With PBE, we obtain for AlTaO4 [P-4m2] a formation enthalpy of -2.70 eV per atom.
With PBE, we obtain for PdSe [P42/m] (+3% biaxial strain in the (001) plane, other dimensions held) (remark: doubtful) a density of states within about 0.4 eV of the Fermi energy of 0.300 states/eV per atom.